DFT results

compound	symmetry	method	bulk modulus [GPa]
AlGa₄In₃Sb₈	P3m1	MACE-MPA-0 (machine-learned potential)	46
SeTe₃	Im3̄m	GGA-PBEsol	63
NiZnAl2	P21/m	MACE-MPA-0 (machine-learned potential)	96
CIrS₄	P2₁/c	SevenNet-l3i5 (machine-learned potential)	31
AgCo₂Cu₄	C2/m	PET-OMat-S (machine-learned potential)	140
TaWSi4	P-1	GGA-PBEsol	211
PtCoOSe	R3m	SevenNet-l3i5 (machine-learned potential)	88
InGaS2	P-6m2	PET-OMat-S+D3(BJ) (machine-learned potential)	32
CsK3Ag2Bi2	Pm	PET-OMat-S (machine-learned potential)	14
BeHg₂Te₅Zn₂	R3m	GGA-PBE	40
LaLuO₇Zr₂	Imma	GGA-PBEsol	173
NiPtRu₂	P4mm	GGA-PBE	257
Mo₂Nb₂W	C2/m	PET-MAD-S 1.6 (machine-learned potential)	163
Ba3SrF4Cl4	I4mm	GGA-PBE	42
Ge₂NiTi	Pmn2₁	GGA-PBEsol	116
AgCuO₂₄P₆TeTi₃	R3	MACE-MPA-0 (machine-learned potential)	85